DFT results

According to HSE06, a Si dangling bond (backed by three Si, a centre of the Pb family) near the interface of SiO2 on Si(001) under 1.5% biaxial compression (0.9 Å into the Si from interface 1) (remark: one site in one model; one charge is only metastable; this method failed its lab check) has a transition level above valence band of Si (+1/0) of -0.09 eV, a transition level below conduction band of Si (+1/0) of 1.03 eV, a transition level above valence band of amorphous SiO2 (+1/0) of 3.46 eV and a transition level below conduction band of amorphous SiO2 (+1/0) of 4.02 eV. At the HISS level, a vacant O site near the interface of the HfO2/SiO2 stack on the (001) face of Si (2.1 Å into the amorphous SiO2 from interface 2, the first interface of SiO2 with HfO2, at a site bonded to 2 Si) (remark: one site in one model; one charge is only metastable; includes a wider rearrangement of the stack; not converged with the cell's size; the same calculation in HSE06 missed its lab check) shows a transition level above valence band of Si (+1/0) of -0.39 eV. According to HISS, interstitial H near the interface of Si4O5N2 on Si(001) (8.2 Å into the Si from interface 2, bonded to 2 Si at charge +1, bonded to 1 Si at charge -1) (remark: one site in one model; the same calculation in HSE06 missed its lab check) has a transition level above valence band of Si (+1/-1) of 1.11 eV. According to HISS, nitrogen vacancy (V_N) in the vicinity of the Si3N4/Si(111) interface (d = 3.6 Å from interface 2 into a-Si3N4, local coordination 3 × Si) (remark: one site in one model; one charge is only metastable; the glass itself may hold the carrier; includes a wider rearrangement of the stack; the carrier is trapped on other atoms nearby; its rebonding leaves an atom further out short of a bond; not converged with the cell's size; the same calculation in HSE06 missed its lab check) has a transition level above valence band of Si (+2/+1) of -0.01 eV and a transition level above valence band of Si (+1/0) of 1.64 eV. At the HISS level, an O vacancy near the interface of Hf0.5Zr0.5O2/SiO2 on Si(001) (0.4 Å into the amorphous SiO2 from interface 3, the second interface of SiO2 with Hf0.5Zr0.5O2, at a site bonded to 1 Hf + 1 Si + 1 Zr) (remark: one site in one model; a metastable level in HSE06; not converged with the cell's size; the same calculation in HSE06 missed its lab check) shows a transition level above valence band of Si (+2/+1) of 1.08 eV. According to TASK, H_i in the interfacial region of HfO2 on Si(001) (0.3 Å into the Si from interface 1, the upper (001) face of Si against HfO2, bonded to 1 O at charge +1, bonded to 2 Hf at charge -1) (remark: one site in one model; one charge is only metastable; its depth differs with its charge; the same calculation in HSE06 missed its lab check) has a transition level above valence band of Si (+1/-1) of 1.16 eV.